How well do first-principles methods describe B2 KCl (Pm-3m)?

Bulk modulus. Experiment gives 28.7 GPa (B2, powder, isothermal, high-pressure phase, extrapolated to zero pressure, derivative assumed 4, static compression). Calculations give 25.02 GPa with r2SCAN+D3(BJ), 25.3 GPa with r2SCAN+rVV10, 29.26 GPa with DFT-LDA, 21.29 GPa with PET-OMAD-S (machine-learned potential), 22.09 GPa with DFT (PBEsol), 19.72 GPa with DFT (PBE) and 14.63 GPa with RPBE.